First-principles data

In the lab, NbN (Fm-3m) shows a work function of 4.72 eV (MOCVD film, few at.% C and O).
Task: estimate the r2SCAN result for the (100) cubic NbN surface in Fm-3m, #225.
Answer: work function Φ 3.00 eV

Q: What does LDA give for orthorhombic Sr2SnBi2 in Cmc21, #36?
A: The density ρ is 7.00 g cm⁻³, the ΔE vs. competing phases is 74 meV/atom and the DOS at the Fermi level is 0.04 per eV per atom.

Q: What does r2SCAN give for Sr3Pd3In in Cmcm?
A: The density ρ is 6.25 g cm⁻³, the ΔE vs. competing phases is 26 meV/atom, the cohesive energy is 3.52 eV per atom and the DOS at the Fermi level is 0.52 per eV per atom.

Q: What does HSE06 with independent particles, at 589 nm give for SrCaYBiO6 in P-1 (wavelength: 589)?
A: The sub-direct-gap refractive index at 589 nm calculated with the HSE06 hybrid functional is 1.99 and the HSE06 birefringence at 589 nm (if below the direct band gap) is 0.020.

Task: estimate the r2SCAN result for the (110) orthorhombic SrSi6N8 surface in Imm2, #44 (remark: may be polar).
Answer: surface formation energy 2.54 J/m^2

Q: What does r2SCAN give for Mn3AsH in P4/mmm?
A: The largest atom-resolved magnetic moment is 3.32 μB, the saturation magnetisation μ_0M_s is 0.59 T, the unsigned degree of spin polarisation at E_F is 41 % and the energy by which FM order is favored over the best competing order is -140 meV per magnetic atom.

Q: What does r2SCAN give for trigonal CaPbTeO6 in P312, #149?
A: The r2SCAN-calculated ε_inf is 3.78.

Q: What does r2SCAN's bands fitted to HSE06's (with spin-orbit coupling) give for Sr3SbBr3 in Pm-3m?
A: The energy gap E_g of the band structure used, at the HSE06+SOC level is 2.07 eV.